Computed values

crystal, symmetry, system, theory, remark, a_iso(⁶⁷Zn) [MHz], axial component (A∥ − A_iso)/2 of the ⁶⁷Zn hyperfine tensor [MHz]
wurtzite ZnO, P63mc, "Ag on Zn's site next to a vacancy of O, charge +2, spin 1/2, about Cs symmetry, nucleus: Zn with 4 O at 1.95 to 2.00 Å, 3.07 Å from the atom with the most spin, mean of 2 alike", r2SCAN on HSE06 geometries, the isotropic part lacks core polarization, -7.00, 1.21